Task: estimate the transition-state theory on rev-vdW-DF2//r2SCAN+rVV10 (no better than guessing on published processes) result for the initial uptake of MoO2Br2 with no inhibitor on TiN(111), with a full layer of O in the places of the next N, and H on one O in three versus amorphous SiO2 with 4.1 OH per nm² (precursor at 10 Pa) (remark: this method missed its lab check on sticking probabilities; first steps on ideal surfaces, not a film's selectivity; one patch of a glass that a learned potential made; the limits are for a further step that takes 1 s or no time; the slab has a lower form; this approach missed its lab check on selectivity; uptake on oxidised TiN may be too low).
Answer: lower limit of log10 of the uptake rate on oxidised TiN over that on SiO2 at 250 °C -0.5, lower limit of log10 of the uptake rate on oxidised TiN over that on SiO2 at 400 °C -0.3, lower limit of log10 of the uptake rate on oxidised TiN over that on SiO2 at 550 °C -0.2, upper bound of the log10 uptake-rate ratio of oxidised TiN to SiO2 at 250 °C 6.5, upper bound of the log10 uptake-rate ratio of oxidised TiN to SiO2 at 400 °C 6.2 and upper bound of the log10 uptake-rate ratio of oxidised TiN to SiO2 at 550 °C 5.9